Formula	Symmetry	Theory	Total magnetic moment per atom [μB per atom]
Lu2SnC	R-3m	GGA-PBEsol	0.00